{"formula": "La₂Rh₃Au", "sg": "R3̄m", "case": "neutral vacant Rh site, cell size N_atoms = 24", "xc": "GGA-PBEsol", "density of states within about 0.4 eV of the Fermi level [states/eV per atom]": 0.667}
{"formula": "NbVMo₆", "sg": "Amm2", "case": "substitutional Hf on the Nb site, sublattice concentration 1/4", "xc": "HSE06", "density of states within about 0.4 eV of the Fermi level [states/eV per atom]": 0.416}
{"formula": "LaCu₂O₄", "sg": "I4₁/a", "xc": "BLYP", "remark": "doubtful: the run may have ended in a false, metastable or unconverged electronic or spin state", "density of states within about 0.4 eV of the Fermi level [states/eV per atom]": 0.420, "largest spin moment on one atom [μB]": 0.000}
{"formula": "VNi₅In", "sg": "P4/mmm", "case": "substitutional Zn on the Ni site (10-fold site), sublattice concentration 1/20", "xc": "OFR2", "density of states within about 0.4 eV of the Fermi level [states/eV per atom]": 0.763}
{"formula": "Sr₃Pd₈Au", "sg": "C2/m", "xc": "r²SCAN", "density of states within about 0.4 eV of the Fermi level [states/eV per atom]": 0.593}
{"formula": "ZrAu₂Al", "sg": "Fm3̄m", "case": "substitutional Nb on the Zr site, sublattice concentration 1/8", "xc": "r2SCAN+rVV10", "density of states within about 0.4 eV of the Fermi level [states/eV per atom]": 0.386}
{"formula": "W2B", "sg": "I4/mcm", "case": "Sr substituting for W, 1 in 16", "xc": "OFR2", "density of states within about 0.4 eV of the Fermi level [states/eV per atom]": 0.506}
{"formula": "Ti₂Mo₂S₇Te", "sg": "P3m1", "xc": "LDA", "density of states within about 0.4 eV of the Fermi level [states/eV per atom]": 0.396, "spin polarisation near the Fermi level [%]": 5.84, "largest spin moment on one atom [μB]": 0.338}
{"formula": "L12 Ni₃Ge", "sg": "Pm3̄m", "case": "substitutional Bi on the Ge site, sublattice concentration 1/8", "xc": "r²SCAN", "density of states within about 0.4 eV of the Fermi level [states/eV per atom]": 0.619}
{"formula": "Mg2Sc2Au2AgZn", "sg": "P-4m2", "xc": "mBEEF", "density of states within about 0.4 eV of the Fermi level [states/eV per atom]": 0.491}
{"formula": "Hf₃PtCu₂Zn₃", "sg": "P6̄2m", "case": "substitutional Cd on the Zn site, 16.7% Cd doping", "xc": "LDA", "density of states within about 0.4 eV of the Fermi level [states/eV per atom]": 0.714}
{"formula": "Mg4Ag3Ge", "sg": "R-3m", "xc": "HSE06", "density of states within about 0.4 eV of the Fermi level [states/eV per atom]": 0.239}
{"formula": "Sn4S3SeTe4", "sg": "P3m1", "case": "Bi substituting for Sn (site 1 of 4), 1 in 12", "xc": "HSE06+D3(BJ)", "density of states within about 0.4 eV of the Fermi level [states/eV per atom]": 0.193}
{"formula": "La₂FeRhSi₄", "sg": "Pm", "xc": "r²SCAN", "density of states within about 0.4 eV of the Fermi level [states/eV per atom]": 0.408}
{"formula": "VZnCd₂Ga₃", "sg": "C2/m", "xc": "HSE06", "density of states within about 0.4 eV of the Fermi level [states/eV per atom]": 0.287, "shear modulus (Hill average) [GPa]": 47.07, "Young's modulus (Hill average) [GPa]": 119.8, "highest zone-centre vibration of the computed cell [cm⁻¹]": 254.7, "Poisson's ratio (Hill average)": 0.273, "longitudinal speed of sound in a polycrystal [km/s]": 4.544}
{"formula": "ZrMoZn₄", "sg": "F4̄3m", "case": "neutral antisite Zn on the Zr sublattice, cell size N_atoms = 24", "xc": "LDA", "density of states within about 0.4 eV of the Fermi level [states/eV per atom]": 0.716}
{"formula": "TiNbMoAl₅", "sg": "P4/mmm", "case": "neutral antisite Al on the Mo sublattice, cell size N_atoms = 32", "xc": "r²SCAN", "density of states within about 0.4 eV of the Fermi level [states/eV per atom]": 0.466}
{"formula": "Sr₃Pt", "sg": "P6₃22", "xc": "LDA", "remark": "doubtful: the average over energy may be far from the value at the Fermi level itself, and can even change the other way", "density of states within about 0.4 eV of the Fermi level [states/eV per atom]": 0.611}
{"formula": "ordered ScTe₀.₅Se₀.₅", "sg": "P6̄m2", "case": "neutral antisite Se on the Te sublattice, cell size N_atoms = 48", "xc": "HSE06", "density of states within about 0.4 eV of the Fermi level [states/eV per atom]": 0.506}
{"formula": "V₅P₃", "sg": "P6₃/mcm", "case": "substitutional C on the P site, sublattice concentration 1/12", "xc": "HSE06", "density of states within about 0.4 eV of the Fermi level [states/eV per atom]": 0.526}
{"formula": "Ta4NbV3C8", "sg": "Pmm2", "case": "neutral Ta vacancy (site 2 of 3), 32-atom cell", "xc": "SOGGA", "density of states within about 0.4 eV of the Fermi level [states/eV per atom]": 0.355}
{"formula": "Ta₉As₂Te₁₆", "sg": "P1", "case": "dopant pair: middle", "xc": "rMS-RPBEl", "density of states within about 0.4 eV of the Fermi level [states/eV per atom]": 0.369}
{"formula": "ordered PtS₀.₅Se₁.₅", "sg": "P3m1", "xc": "LDA", "remark": "doubtful: it relaxed to a cell whose proportions differ from the given one's by over 8%", "density of states within about 0.4 eV of the Fermi level [states/eV per atom]": 0.267}
{"formula": "TiTaRuCo", "sg": "Pmmm", "case": "substitutional Pd on the Co site, sublattice concentration 1/8", "xc": "EV93", "density of states within about 0.4 eV of the Fermi level [states/eV per atom]": 0.706, "spin polarisation near the Fermi level [%]": 21.78, "net spin moment of the cell [μB]": 11.64, "largest spin moment on one atom [μB]": 1.476}
{"formula": "MgTaRuCo", "sg": "F-43m", "case": "Ni substituting for Co, 1 in 8", "xc": "GGA-PBEsol", "density of states within about 0.4 eV of the Fermi level [states/eV per atom]": 0.405}
{"formula": "CuTeSe", "sg": "P2₁3", "xc": "r²SCAN", "density of states within about 0.4 eV of the Fermi level [states/eV per atom]": 0.616}
{"formula": "U₂RuGa₈", "sg": "P4/mmm", "case": "substitutional In on the Ga site (site 2 of 3), 12.5% In doping", "xc": "HISS", "remark": "not the ground state", "density of states within about 0.4 eV of the Fermi level [states/eV per atom]": 0.270, "spin polarisation near the Fermi level [%]": -13.38, "net spin moment of the cell [μB]": 5.697, "largest spin moment on one atom [μB]": 2.440}
{"formula": "VMn₃Se₆", "sg": "R3", "case": "substitutional Co on the Mn site (site 2 of 3), sublattice concentration 1/9", "xc": "r²SCAN", "remark": "not the ground state", "density of states within about 0.4 eV of the Fermi level [states/eV per atom]": 0.387, "spin polarisation near the Fermi level [%]": 95.89, "net spin moment of the cell [μB]": 38, "largest spin moment on one atom [μB]": 4.079}
{"formula": "α-FeSi₂", "case": "substitutional Be on the Fe site, sublattice concentration 1/8", "xc": "LDA", "density of states within about 0.4 eV of the Fermi level [states/eV per atom]": 0.408}
{"formula": "2H-NbS₂", "case": "substitutional Br on the S site, 25% Br doping", "xc": "HSE06", "density of states within about 0.4 eV of the Fermi level [states/eV per atom]": 0.365}
{"formula": "Ti₂NAs", "sg": "P6₃/mmc", "xc": "HSE06", "density of states within about 0.4 eV of the Fermi level [states/eV per atom]": 0.269}
{"formula": "Hf₅TiN₆", "sg": "R32", "xc": "GGA-PBEsol", "density of states within about 0.4 eV of the Fermi level [states/eV per atom]": 0.275}